{"formula": "BaInBi", "sg": "P63/mmc", "xc": "PBEsol+D3(BJ)", "remark": "doubtful", "average DOS within approximately ±0.2 eV of the Fermi level [states/eV per atom]": 0.714}